Computed values

cubic strontium fluoride, P = 10 GPa by HSE06+D3(BJ) → calculated smallest direct gap 9.868 eV